With PBEsol, we obtain for a (0 1 0) slab of ordered In₀.₄Ga₀.₂Al₀.₄As [Cm] (6.2 Å film) an electron affinity of 4.82 eV.
With revTPSS, we obtain for a (1 1 0) slab of LiN₃Si₂ [Cmc2₁] (4.6 Å film) an electron affinity of 1.77 eV.
Calculations on a sheet of magnesium metatitanate with HSE06 yield an electron affinity of 1.14 eV.
Calculations on a (1 1 0) slab of γ-cuprous bromide (15.8 Å film) with PBEsol yield an electron affinity of 4.24 eV.